When a neutral Ga atom on Si's site in Si(001)-(2×1):H (simulation cell of area 2.36 nm²) is calculated with r²SCAN+rVV10, the Hirshfeld charge of the Ga atom (in the top atomic layer) is 0.07 e, the Hirshfeld charge of the Ga atom (in the third atomic layer (between the dimer rows)) is 0.01 e, the Hirshfeld charge of the Ga atom (in the third atomic layer (under a dimer row)) is -0.01 e, the Hirshfeld charge of the Ga atom (in the fourth atomic layer (under a dimer row)) is -0.01 e, the Hirshfeld charge of the Ga atom (in the sixth atomic layer) is -0.01 e and the Hirshfeld charge of the Ga atom (in the top atomic layer, without that site's H) is 0.13 e.